Relaxed structures from a DFT study of the reaction H2 → H* + H* (dissociative adsorption) on bare β-Ga2O3(010)

They can include metastable forms and reference structures, such as a clean host or a free molecule. Learned potentials proposed many of the starting structures, and made any amorphous part.

A slab (Ga48H2O72), relaxed in r2SCAN+rVV10 with the first 40 atoms held:
122
Lattice="11.595 0 0 -2.9132 11.8541 0 0 0 22.5" pbc="T T F"
O 1.456 0.069 6.014
O 7.253 0.069 6.014
O 1.499 3.641 6.036
O 7.296 3.641 6.036
O 4.134 3.983 6
O 9.931 3.983 6
O -1.263 7.878 6
O 4.535 7.878 6
O 1.372 8.219 6.035
O 7.17 8.219 6.035
O 1.416 11.791 6.014
O 7.213 11.791 6.014
Ga 1.415 1.8 6.404
Ga 7.213 1.8 6.404
Ga -0.049 4.481 6.366
Ga 5.748 4.481 6.366
Ga 2.92 7.38 6.366
Ga 8.718 7.38 6.366
Ga 1.456 10.06 6.404
Ga 7.253 10.06 6.404
Ga 4.34 0.983 7.488
Ga 10.137 0.983 7.488
Ga 3.006 4.064 7.471
Ga 8.803 4.064 7.471
Ga -0.135 7.796 7.471
Ga 5.663 7.796 7.471
Ga -1.469 10.877 7.488
Ga 4.329 10.877 7.488
O 0.099 5.854 7.574
O 5.896 5.854 7.574
O 2.772 6.006 7.574
O 8.57 6.006 7.574
O 0.068 2.008 7.723
O 5.866 2.008 7.723
O 2.818 2.07 7.684
O 8.616 2.07 7.684
O 0.053 9.79 7.684
O 5.85 9.79 7.684
O 2.803 9.852 7.723
O 8.6 9.852 7.723
O 1.493 0.002 9.089
O 4.291 0.006 9.089
O 10.087 0.008 9.091
O 1.561 3.878 9.128
O 7.361 3.878 9.128
O 4.185 4.069 9.061
O 9.985 4.073 9.06
O -1.313 7.787 9.061
O 4.485 7.788 9.057
O 1.312 7.979 9.128
O 7.111 7.982 9.127
O 4.375 11.852 9.096
Ga 1.325 1.908 9.243
Ga 7.124 1.905 9.242
Ga 0.01 4.923 9.195
Ga 5.805 4.917 9.193
Ga 2.867 6.939 9.195
Ga 8.662 6.938 9.196
Ga 1.544 9.952 9.245
Ga 7.342 9.954 9.246
Ga 5.669 7.835 10.549
Ga 4.322 1.01 10.601
Ga 10.119 1.014 10.604
Ga 3.005 4.023 10.554
Ga 8.804 4.03 10.55
Ga -0.131 7.838 10.553
Ga -1.45 10.847 10.601
Ga 4.348 10.841 10.614
O 0.144 1.864 10.737
O 5.935 1.875 10.734
O 2.769 2.054 10.674
O 8.565 2.062 10.673
O 0.036 5.929 10.709
O 2.833 5.927 10.706
O 5.841 5.926 10.703
O 8.633 5.934 10.713
O 0.102 9.804 10.665
O 5.904 9.807 10.668
O 2.726 9.999 10.736
O 8.522 10.006 10.741
O 1.514 3.862 12.115
O 4.271 3.923 12.084
O 7.298 3.864 12.131
O 10.059 3.923 12.078
O -1.39 7.94 12.077
O 4.408 7.918 12.053
O 1.365 7.999 12.115
O 7.157 8.005 12.116
O 4.234 0.079 12.221
O 10.027 0.093 12.23
O -1.352 11.781 12.222
O 4.446 11.805 12.211
Ga 1.329 1.867 12.321
Ga 7.12 1.882 12.309
Ga -0.008 4.95 12.309
Ga 5.785 4.971 12.313
Ga 2.883 6.908 12.306
Ga 8.675 6.92 12.313
Ga 1.575 9.987 12.334
Ga 7.339 9.999 12.333
Ga 4.384 1.454 13.424
Ga 10.186 1.478 13.423
Ga 2.916 4.136 13.394
Ga 8.713 4.144 13.396
Ga -0.039 7.727 13.392
Ga 5.735 7.752 13.384
Ga -1.501 10.401 13.424
Ga 4.304 10.523 13.515
O 5.828 9.587 13.747
O 6.019 1.877 13.818
O 0.209 1.956 13.796
O 2.845 2.298 13.77
O 8.638 2.309 13.779
O 2.872 5.865 13.783
O 8.673 5.872 13.786
O 0 5.996 13.782
O 5.796 6.02 13.783
O 0.046 9.565 13.766
O 2.699 9.923 13.795
O 8.476 9.922 13.798
H 7.248 0.371 14.945
H 4.712 11.653 15.284

A slab (Ga48H2O72), relaxed in r2SCAN+rVV10 with the first 40 atoms held:
122
Lattice="11.595 0 0 -2.9132 11.8541 0 0 0 22.5" pbc="T T F"
O 1.456 0.069 6.014
O 7.253 0.069 6.014
O 1.499 3.641 6.036
O 7.296 3.641 6.036
O 4.134 3.983 6
O 9.931 3.983 6
O -1.263 7.878 6
O 4.535 7.878 6
O 1.372 8.219 6.035
O 7.17 8.219 6.035
O 1.416 11.791 6.014
O 7.213 11.791 6.014
Ga 1.415 1.8 6.404
Ga 7.213 1.8 6.404
Ga -0.049 4.481 6.366
Ga 5.748 4.481 6.366
Ga 2.92 7.38 6.366
Ga 8.718 7.38 6.366
Ga 1.456 10.06 6.404
Ga 7.253 10.06 6.404
Ga 4.34 0.983 7.488
Ga 10.137 0.983 7.488
Ga 3.006 4.064 7.471
Ga 8.803 4.064 7.471
Ga -0.135 7.796 7.471
Ga 5.663 7.796 7.471
Ga -1.469 10.877 7.488
Ga 4.329 10.877 7.488
O 0.099 5.854 7.574
O 5.896 5.854 7.574
O 2.772 6.006 7.574
O 8.57 6.006 7.574
O 0.068 2.008 7.723
O 5.866 2.008 7.723
O 2.818 2.07 7.684
O 8.616 2.07 7.684
O 0.053 9.79 7.684
O 5.85 9.79 7.684
O 2.803 9.852 7.723
O 8.6 9.852 7.723
O 1.493 0 9.091
O 4.291 0.005 9.09
O 7.291 0.002 9.088
O 10.089 0.005 9.09
O 1.56 3.879 9.128
O 7.359 3.88 9.127
O 4.184 4.071 9.059
O 9.982 4.072 9.06
O -1.313 7.788 9.06
O 4.486 7.789 9.064
O 1.312 7.981 9.129
O 7.11 7.981 9.13
Ga 1.327 1.907 9.245
Ga 7.125 1.909 9.243
Ga 0.007 4.921 9.195
Ga 5.804 4.921 9.193
Ga 2.867 6.94 9.195
Ga 8.662 6.939 9.196
Ga 1.544 9.952 9.245
Ga 7.342 9.951 9.247
Ga 4.323 1.015 10.601
Ga 10.121 1.011 10.604
Ga 3.002 4.025 10.551
Ga 8.8 4.026 10.554
Ga -0.132 7.835 10.553
Ga 5.669 7.835 10.561
Ga -1.452 10.846 10.604
Ga 4.347 10.846 10.598
O 0.145 1.861 10.739
O 5.941 1.866 10.735
O 2.768 2.055 10.669
O 8.567 2.055 10.669
O 0.039 5.928 10.709
O 2.834 5.932 10.709
O 5.835 5.928 10.705
O 8.632 5.933 10.71
O 0.103 9.804 10.671
O 5.899 9.804 10.668
O 2.728 9.997 10.737
O 8.523 9.998 10.742
O 1.512 3.863 12.117
O 4.264 3.924 12.071
O 7.313 3.861 12.111
O 10.062 3.924 12.075
O -1.389 7.933 12.077
O 4.407 7.934 12.084
O 1.366 8 12.119
O 7.154 7.997 12.123
O 4.229 0.08 12.22
O 10.029 0.081 12.225
O -1.355 11.78 12.223
O 4.442 11.785 12.214
Ga 1.324 1.867 12.328
Ga 7.124 1.87 12.323
Ga 5.791 4.948 12.304
Ga -0.01 4.95 12.311
Ga 2.882 6.908 12.309
Ga 8.675 6.912 12.313
Ga 1.551 9.993 12.328
Ga 7.344 9.991 12.336
Ga 4.383 1.45 13.428
Ga 10.179 1.456 13.43
Ga 2.919 4.129 13.389
Ga 8.714 4.135 13.393
Ga -0.042 7.727 13.393
Ga 5.744 7.728 13.413
Ga -1.504 10.409 13.432
Ga 4.294 10.416 13.424
O 5.845 9.581 13.747
O 0.2 1.945 13.799
O 5.998 1.945 13.794
O 2.837 2.292 13.762
O 8.633 2.296 13.765
O 2.888 5.86 13.786
O 8.686 5.864 13.786
O 0.016 5.997 13.784
O 5.813 5.989 13.775
O 0.042 9.566 13.763
O 2.678 9.933 13.8
O 8.478 9.915 13.803
H 4.124 7.333 15.266
H 4.339 8.012 15.509

A slab (Ga48H2O72), relaxed in r2SCAN+rVV10 with the first 40 atoms held:
122
Lattice="11.595 0 0 -2.9132 11.8541 0 0 0 22.5" pbc="T T F"
O 1.456 0.069 6.014
O 7.253 0.069 6.014
O 1.499 3.641 6.036
O 7.296 3.641 6.036
O 4.134 3.983 6
O 9.931 3.983 6
O -1.263 7.878 6
O 4.535 7.878 6
O 1.372 8.219 6.035
O 7.17 8.219 6.035
O 1.416 11.791 6.014
O 7.213 11.791 6.014
Ga 1.415 1.8 6.404
Ga 7.213 1.8 6.404
Ga -0.049 4.481 6.366
Ga 5.748 4.481 6.366
Ga 2.92 7.38 6.366
Ga 8.718 7.38 6.366
Ga 1.456 10.06 6.404
Ga 7.253 10.06 6.404
Ga 4.34 0.983 7.488
Ga 10.137 0.983 7.488
Ga 3.006 4.064 7.471
Ga 8.803 4.064 7.471
Ga -0.135 7.796 7.471
Ga 5.663 7.796 7.471
Ga -1.469 10.877 7.488
Ga 4.329 10.877 7.488
O 0.099 5.854 7.574
O 5.896 5.854 7.574
O 2.772 6.006 7.574
O 8.57 6.006 7.574
O 0.068 2.008 7.723
O 5.866 2.008 7.723
O 2.818 2.07 7.684
O 8.616 2.07 7.684
O 0.053 9.79 7.684
O 5.85 9.79 7.684
O 2.803 9.852 7.723
O 8.6 9.852 7.723
O 1.493 0.001 9.09
O 4.291 0.004 9.088
O 7.291 0.001 9.09
O 10.088 0.007 9.091
O 1.559 3.879 9.131
O 7.356 3.879 9.128
O 4.182 4.072 9.064
O 9.981 4.072 9.06
O -1.314 7.788 9.06
O 4.485 7.789 9.06
O 1.31 7.98 9.126
O 7.109 7.981 9.128
Ga 1.326 1.909 9.246
Ga 7.124 1.908 9.245
Ga 0.006 4.921 9.195
Ga 5.802 4.921 9.196
Ga 2.865 6.94 9.193
Ga 8.662 6.939 9.195
Ga 1.543 9.951 9.244
Ga 7.342 9.953 9.245
Ga 4.321 1.014 10.599
Ga 10.12 1.014 10.604
Ga 3.001 4.025 10.561
Ga 8.799 4.026 10.553
Ga -0.132 7.835 10.553
Ga 5.667 7.835 10.552
Ga -1.452 10.848 10.602
Ga 4.346 10.847 10.602
O 0.145 1.861 10.742
O 5.94 1.863 10.738
O 2.769 2.056 10.669
O 8.565 2.056 10.671
O 0.035 5.928 10.71
O 2.833 5.933 10.705
O 5.832 5.927 10.71
O 8.629 5.932 10.709
O 0.101 9.805 10.668
O 5.901 9.806 10.669
O 2.728 9.995 10.735
O 8.524 9.999 10.738
O 1.508 3.863 12.124
O 4.255 3.927 12.088
O 7.302 3.862 12.118
O 10.056 3.926 12.076
O -1.391 7.935 12.076
O 4.408 7.94 12.072
O 1.359 8 12.111
O 7.159 7.999 12.115
O 4.228 0.074 12.215
O 10.023 0.08 12.224
O -1.358 11.778 12.224
O 4.439 11.781 12.222
Ga 1.323 1.866 12.334
Ga 7.117 1.869 12.329
Ga -0.012 4.95 12.311
Ga 5.781 4.951 12.314
Ga 2.882 6.915 12.302
Ga 8.679 6.91 12.31
Ga 1.549 9.99 12.325
Ga 7.346 9.992 12.328
Ga 4.376 1.445 13.422
Ga 10.172 1.452 13.431
Ga 2.908 4.133 13.413
Ga 8.708 4.134 13.392
Ga -0.042 7.725 13.393
Ga 5.753 7.728 13.392
Ga -1.508 10.403 13.429
Ga 4.289 10.408 13.428
O 2.825 2.278 13.746
O 0.191 1.944 13.803
O 5.988 1.938 13.8
O 8.626 2.295 13.763
O 2.87 5.874 13.773
O 8.667 5.864 13.784
O -0.003 5.996 13.786
O 5.793 5.999 13.787
O 0.039 9.564 13.765
O 5.835 9.566 13.763
O 2.674 9.915 13.796
O 8.471 9.915 13.799
H 2.928 4.566 15.881
H 2.833 3.828 15.968

A slab (Ga48H2O72), relaxed in r2SCAN+rVV10 with the first 40 atoms held:
122
Lattice="11.595 0 0 -2.9132 11.8541 0 0 0 22.5" pbc="T T F"
O 1.456 0.069 6.014
O 7.253 0.069 6.014
O 1.499 3.641 6.036
O 7.296 3.641 6.036
O 4.134 3.983 6
O 9.931 3.983 6
O -1.263 7.878 6.001
O 4.535 7.878 6.001
O 1.372 8.219 6.035
O 7.17 8.219 6.035
O 1.416 11.791 6.014
O 7.213 11.791 6.014
Ga 1.415 1.8 6.404
Ga 7.212 1.8 6.404
Ga -0.049 4.481 6.366
Ga 5.748 4.481 6.366
Ga 2.92 7.38 6.366
Ga 8.718 7.38 6.366
Ga 1.456 10.06 6.404
Ga 7.253 10.06 6.404
Ga 4.34 0.983 7.488
Ga 10.137 0.983 7.488
Ga 3.006 4.064 7.47
Ga 8.803 4.064 7.47
Ga -0.135 7.796 7.471
Ga 5.663 7.796 7.471
Ga -1.469 10.877 7.488
Ga 4.329 10.877 7.488
O 0.099 5.854 7.574
O 5.896 5.854 7.574
O 2.772 6.006 7.574
O 8.57 6.006 7.574
O 0.068 2.008 7.723
O 5.866 2.008 7.723
O 2.818 2.07 7.684
O 8.616 2.07 7.684
O 0.053 9.79 7.684
O 5.85 9.79 7.684
O 2.803 9.852 7.722
O 8.6 9.852 7.722
O 4.294 0.009 9.096
O 7.292 0 9.088
O 10.088 0.004 9.089
O 1.558 3.878 9.127
O 7.357 3.881 9.128
O 4.183 4.072 9.056
O 9.982 4.073 9.06
O -1.316 7.787 9.06
O 4.483 7.792 9.061
O 1.308 7.982 9.127
O 7.107 7.982 9.128
O -1.418 11.852 9.09
Ga 1.327 1.906 9.247
Ga 7.125 1.908 9.245
Ga 0.006 4.922 9.196
Ga 5.802 4.921 9.195
Ga 2.863 6.943 9.192
Ga 8.659 6.937 9.195
Ga 1.545 9.956 9.242
Ga 7.344 9.952 9.243
Ga 3 4.025 10.549
Ga 4.321 1.02 10.614
Ga 10.118 1.013 10.601
Ga 8.799 4.022 10.553
Ga -0.135 7.83 10.551
Ga 5.663 7.837 10.554
Ga -1.449 10.846 10.604
Ga 4.346 10.85 10.6
O 0.147 1.853 10.741
O 5.943 1.862 10.736
O 2.765 2.053 10.668
O 8.567 2.056 10.665
O 0.036 5.926 10.713
O 2.827 5.934 10.702
O 5.837 5.934 10.705
O 8.632 5.931 10.709
O 0.104 9.798 10.673
O 5.9 9.806 10.674
O 2.735 9.983 10.733
O 8.525 9.996 10.737
O 1.512 3.855 12.116
O 4.261 3.944 12.052
O 7.303 3.861 12.115
O 10.058 3.92 12.077
O -1.39 7.937 12.078
O 4.398 7.937 12.084
O 1.371 7.995 12.131
O 7.155 7.998 12.115
O 4.222 0.054 12.21
O 10.02 0.079 12.222
O -1.358 11.767 12.23
O 4.435 11.781 12.221
Ga 1.33 1.861 12.333
Ga 7.092 1.873 12.335
Ga -0.007 4.939 12.313
Ga 5.786 4.953 12.306
Ga 2.885 6.888 12.312
Ga 8.677 6.91 12.309
Ga 1.548 9.977 12.309
Ga 7.34 9.993 12.322
Ga 10.169 1.459 13.423
Ga 2.935 4.108 13.384
Ga 8.708 4.133 13.392
Ga -0.044 7.716 13.396
Ga 5.753 7.724 13.394
Ga -1.516 10.381 13.421
Ga 4.285 10.406 13.424
Ga 4.364 1.333 13.518
O 2.841 2.273 13.746
O 0.192 1.939 13.797
O 5.968 1.936 13.795
O 8.622 2.295 13.766
O 2.873 5.839 13.783
O 8.669 5.864 13.782
O -0.003 5.987 13.785
O 5.798 5.995 13.783
O 0.032 9.551 13.78
O 5.824 9.562 13.769
O 8.46 9.904 13.796
O 2.65 9.983 13.817
H 1.426 11.487 14.943
H 3.954 0.2 15.282

A slab (Ga48H2O72), relaxed in r2SCAN+rVV10 with the first 40 atoms held:
122
Lattice="11.595 0 0 -2.9132 11.8541 0 0 0 22.5" pbc="T T F"
O 1.456 0.069 6.014
O 7.253 0.069 6.014
O 1.499 3.641 6.036
O 7.296 3.641 6.036
O 4.134 3.983 6
O 9.931 3.983 6
O -1.263 7.878 6
O 4.535 7.878 6
O 1.372 8.219 6.035
O 7.17 8.219 6.035
O 1.416 11.791 6.014
O 7.213 11.791 6.014
Ga 1.415 1.8 6.404
Ga 7.213 1.8 6.404
Ga -0.049 4.481 6.366
Ga 5.748 4.481 6.366
Ga 2.92 7.38 6.366
Ga 8.718 7.38 6.366
Ga 1.456 10.06 6.404
Ga 7.253 10.06 6.404
Ga 4.34 0.983 7.488
Ga 10.137 0.983 7.488
Ga 3.006 4.064 7.471
Ga 8.803 4.064 7.471
Ga -0.135 7.796 7.471
Ga 5.663 7.796 7.471
Ga -1.469 10.877 7.488
Ga 4.329 10.877 7.488
O 0.099 5.854 7.574
O 5.896 5.854 7.574
O 2.772 6.006 7.574
O 8.57 6.006 7.574
O 0.068 2.008 7.723
O 5.866 2.008 7.723
O 2.818 2.07 7.684
O 8.616 2.07 7.684
O 0.053 9.79 7.684
O 5.85 9.79 7.684
O 2.803 9.852 7.723
O 8.6 9.852 7.723
O 9.996 4.109 9.049
O 1.493 0.007 9.093
O 10.085 0.003 9.093
O 7.374 3.897 9.093
O 4.186 4.091 9.051
O -1.315 7.777 9.05
O 4.478 7.767 9.099
O 7.084 7.974 9.134
O 1.394 11.836 9.072
O 4.379 11.827 9.114
Ga 7.136 1.894 9.211
O 1.545 3.891 9.153
Ga 5.816 4.917 9.181
Ga 0.014 4.958 9.212
Ga 2.866 6.898 9.228
Ga 8.646 6.959 9.186
O 1.323 7.967 9.16
Ga 7.328 9.945 9.2
Ga 1.313 1.912 9.274
Ga 1.57 9.934 9.264
Ga 4.317 1.039 10.542
Ga 3.021 3.972 10.541
Ga 8.807 4.076 10.517
Ga 10.079 1.019 10.618
O 2.782 2.07 10.585
O 8.565 2.105 10.606
Ga 5.635 7.799 10.63
Ga -0.173 7.868 10.556
O 8.606 9.917 10.635
Ga -1.403 10.873 10.614
O 5.902 1.958 10.673
O 5.791 5.888 10.714
O 0.063 5.973 10.733
O 8.589 5.976 10.713
O 0.112 9.793 10.667
O 5.926 9.764 10.688
Ga 4.374 10.815 10.659
O 0.109 1.845 10.763
O 2.83 5.879 10.765
O 2.755 9.973 10.758
O 10.031 4 12.021
O 4.186 0.095 12.15
O 7.369 0.076 12.102
O 4.219 3.755 12.149
O 7.265 3.873 12.082
O -1.421 7.954 12.101
Ga 7.444 9.941 12.11
O 7.078 11.815 12.123
Ga 7.172 1.958 12.159
O 4.454 7.858 12.177
O 7.092 8.008 12.235
O 1.356 3.748 12.262
Ga 5.71 4.89 12.284
Ga -0.05 4.998 12.337
Ga 8.64 6.907 12.345
O 1.421 8.075 12.251
O -1.424 11.779 12.258
Ga 2.889 6.899 12.364
Ga 1.693 10.024 12.388
Ga 0.966 1.815 12.499
Ga 4.256 1.475 13.354
Ga 2.814 4.07 13.429
Ga 8.717 4.099 13.361
Ga -0.061 7.784 13.426
Ga -1.604 10.41 13.483
O 8.544 2.276 13.613
Ga 5.693 7.582 13.614
Ga 9.828 0.946 13.705
O 5.994 1.5 13.808
O 2.849 5.799 13.795
O 5.782 5.81 13.791
O 8.665 5.825 13.79
O -0.01 6.05 13.801
O 8.311 9.971 13.762
Ga 3.883 11.591 13.828
O -0.136 1.631 13.939
O 2.749 2.253 13.896
O -0.045 9.604 13.851
O 2.798 10.199 13.851
H 5.687 8.65 14.716
O 5.625 11.657 14.662
H 5.961 10.789 14.931

A slab (Ga48H2O72), relaxed in r2SCAN+rVV10 with the first 40 atoms held:
122
Lattice="11.595 0 0 -2.9132 11.8541 0 0 0 22.5" pbc="T T F"
O 1.456 0.069 6.014
O 7.253 0.069 6.014
O 1.499 3.641 6.036
O 7.296 3.641 6.036
O 4.134 3.983 6
O 9.931 3.983 6
O -1.263 7.878 6
O 4.535 7.878 6
O 1.372 8.219 6.035
O 7.17 8.219 6.035
O 1.416 11.791 6.014
O 7.213 11.791 6.014
Ga 1.415 1.8 6.404
Ga 7.213 1.8 6.404
Ga -0.049 4.481 6.366
Ga 5.748 4.481 6.366
Ga 2.92 7.38 6.366
Ga 8.718 7.38 6.366
Ga 1.456 10.06 6.404
Ga 7.253 10.06 6.404
Ga 4.34 0.983 7.488
Ga 10.137 0.983 7.488
Ga 3.006 4.064 7.471
Ga 8.803 4.064 7.471
Ga -0.135 7.796 7.471
Ga 5.663 7.796 7.471
Ga -1.469 10.877 7.488
Ga 4.329 10.877 7.488
O 0.099 5.854 7.574
O 5.896 5.854 7.574
O 2.772 6.006 7.574
O 8.57 6.006 7.574
O 0.068 2.008 7.723
O 5.866 2.008 7.723
O 2.818 2.07 7.684
O 8.616 2.07 7.684
O 0.053 9.79 7.684
O 5.85 9.79 7.684
O 2.803 9.852 7.723
O 8.6 9.852 7.723
O 4.48 7.789 9.045
O 1.498 0.002 9.09
O 4.285 0.004 9.088
O 10.089 0.015 9.092
O 1.553 3.873 9.13
O 7.364 3.875 9.118
O 4.181 4.064 9.056
O 9.984 4.075 9.062
O -1.32 7.799 9.056
O 1.31 7.987 9.135
O 7.106 7.984 9.116
O 4.366 11.831 9.127
Ga 1.32 1.906 9.246
Ga 7.13 1.888 9.245
Ga 0.006 4.924 9.198
Ga 5.806 4.906 9.188
Ga 2.867 6.94 9.19
Ga 8.655 6.942 9.192
Ga 1.556 9.956 9.228
Ga 7.331 9.961 9.249
Ga 3.001 4.015 10.547
Ga 8.791 4.035 10.548
Ga -0.144 7.841 10.54
Ga 5.668 7.833 10.535
Ga 4.326 1.016 10.594
Ga 10.108 1.012 10.613
Ga -1.468 10.859 10.606
O 0.144 1.847 10.744
O 5.925 1.896 10.725
O 2.769 2.051 10.677
O 8.561 2.065 10.67
O 0.027 5.941 10.71
O 2.801 5.913 10.687
O 5.837 5.92 10.689
O 8.646 5.946 10.711
O 0.103 9.816 10.678
O 5.902 9.811 10.657
O 2.726 10.007 10.734
O 8.513 10.014 10.746
Ga 4.36 10.852 10.697
O 4.386 7.891 12
O 1.488 3.863 12.113
O 4.244 3.943 12.086
O 7.298 3.891 12.107
O 10.048 3.927 12.075
O -1.387 7.966 12.082
O 1.379 8.016 12.125
O 7.146 7.997 12.087
O 4.248 0.087 12.233
O 10.005 0.095 12.242
Ga 1.543 10.002 12.232
O -1.338 11.778 12.234
Ga 1.3 1.868 12.339
Ga 7.104 1.901 12.317
Ga -0.027 4.952 12.306
Ga 5.774 4.982 12.312
Ga 2.882 6.888 12.278
Ga 8.664 6.937 12.31
Ga 7.305 9.992 12.347
O 4.389 11.832 12.273
Ga 5.695 7.787 13.348
Ga 4.36 1.524 13.385
Ga 10.148 1.478 13.442
Ga 2.883 4.151 13.392
Ga 8.698 4.16 13.39
Ga -0.037 7.725 13.375
Ga -1.487 10.386 13.418
O 5.801 9.605 13.638
O 2.814 9.938 13.715
O 0.177 1.947 13.808
O 5.962 2.027 13.78
O 2.802 2.311 13.765
O 8.611 2.331 13.775
O 2.839 5.882 13.78
O 8.674 5.888 13.782
O -0.008 6.001 13.781
O 5.769 6.054 13.766
O 0.102 9.58 13.778
O 8.497 9.883 13.785
Ga 4.484 10.889 13.885
H 2.308 9.864 14.531
H 4.592 11.663 15.2

A slab (Ga48H2O72), relaxed in r2SCAN+rVV10 with the first 40 atoms held:
122
Lattice="11.595 0 0 -2.9132 11.8541 0 0 0 22.5" pbc="T T F"
O 1.456 0.069 6.014
O 7.253 0.069 6.014
O 1.499 3.641 6.036
O 7.296 3.641 6.036
O 4.134 3.983 6
O 9.931 3.983 6
O -1.263 7.878 6.001
O 4.535 7.878 6.001
O 1.372 8.219 6.035
O 7.17 8.219 6.035
O 1.416 11.791 6.014
O 7.213 11.791 6.014
Ga 1.415 1.8 6.404
Ga 7.212 1.8 6.404
Ga -0.049 4.481 6.366
Ga 5.748 4.481 6.366
Ga 2.92 7.38 6.366
Ga 8.718 7.38 6.366
Ga 1.456 10.06 6.404
Ga 7.253 10.06 6.404
Ga 4.34 0.983 7.488
Ga 10.137 0.983 7.488
Ga 3.006 4.064 7.47
Ga 8.803 4.064 7.47
Ga -0.135 7.796 7.471
Ga 5.663 7.796 7.471
Ga -1.469 10.877 7.488
Ga 4.329 10.877 7.488
O 0.099 5.854 7.574
O 5.896 5.854 7.574
O 2.772 6.006 7.574
O 8.57 6.006 7.574
O 0.068 2.008 7.723
O 5.866 2.008 7.723
O 2.818 2.07 7.684
O 8.616 2.07 7.684
O 0.053 9.79 7.684
O 5.85 9.79 7.684
O 2.803 9.852 7.722
O 8.6 9.852 7.722
O 9.995 4.109 9.048
O -1.315 7.779 9.049
O 1.493 0.007 9.092
O 10.087 0.004 9.094
O 7.375 3.898 9.091
O 4.181 4.092 9.056
O 4.478 7.765 9.101
O 7.083 7.973 9.135
O 1.395 11.834 9.067
O 4.38 11.826 9.115
Ga 7.14 1.893 9.209
O 1.543 3.891 9.153
Ga 5.814 4.915 9.182
Ga 0.014 4.958 9.21
Ga 2.867 6.893 9.23
Ga 8.647 6.96 9.184
O 1.326 7.967 9.162
Ga 7.328 9.947 9.202
Ga 1.312 1.911 9.274
Ga 1.573 9.933 9.265
Ga 4.323 1.038 10.533
Ga 3.012 3.969 10.546
Ga 8.807 4.078 10.516
Ga 10.083 1.02 10.62
O 2.785 2.069 10.582
O 8.569 2.107 10.604
Ga 5.636 7.797 10.631
Ga -0.172 7.872 10.555
O 8.607 9.917 10.635
Ga -1.403 10.875 10.615
O 5.905 1.964 10.667
O 5.785 5.882 10.718
O 0.065 5.978 10.727
O 8.588 5.978 10.711
O 0.113 9.797 10.668
O 5.926 9.764 10.688
Ga 4.375 10.816 10.662
O 0.113 1.845 10.767
O 2.835 5.876 10.771
O 2.754 9.98 10.762
O 10.034 4.005 12.018
O 4.189 0.114 12.148
O 7.371 0.081 12.101
O 7.271 3.877 12.078
O -1.418 7.952 12.099
Ga 7.446 9.941 12.112
O 7.079 11.814 12.125
Ga 7.177 1.963 12.156
O 4.226 3.726 12.172
O 1.361 3.758 12.245
O 4.457 7.86 12.178
O 7.094 8.008 12.236
O 1.424 8.081 12.25
Ga 5.711 4.883 12.288
Ga -0.049 5.004 12.33
Ga 8.642 6.907 12.345
O -1.423 11.78 12.258
Ga 2.89 6.907 12.365
Ga 1.687 10.037 12.392
Ga 0.975 1.816 12.505
Ga 4.259 1.535 13.314
Ga 2.8 4.077 13.436
Ga 8.723 4.101 13.36
Ga -0.058 7.787 13.424
Ga -1.602 10.415 13.485
O 8.549 2.28 13.612
Ga 5.696 7.58 13.615
Ga 9.828 0.948 13.706
O 5.994 1.523 13.793
O 2.858 5.805 13.795
O 5.785 5.808 13.791
O 8.672 5.827 13.79
O 0.001 6.051 13.797
O -0.041 9.607 13.846
O 8.315 9.97 13.762
O 2.798 10.209 13.85
Ga 3.871 11.609 13.825
O -0.136 1.635 13.939
O 2.729 2.259 13.887
H 5.69 8.646 14.719
O 5.616 11.668 14.662
H 5.945 10.799 14.935
